compound  space group  method  remark  ΔH$_{mix}$ relative to K$_3$YNb$_2$O$_8$ (P$\bar{3}$m1) and Cs$_3$YNb$_2$O$_8$ (P$\bar{3}$m1) [meV/atom]
trigonal CsK$_2$YNb$_2$O$_8$  #164  r2SCAN+D3(BJ)  doubtful: the cell and its end members may not have kept one structure  -13.30